Simulation summary

r2SCAN+SOC gives PbGe3Te8 (No. 89) (remark: doubtful: it includes the strain energy of another functional's geometry) a mixing energy relative to PbTe2 and GeTe2 in the I4/mcm structure of 8.036 meV atom⁻¹.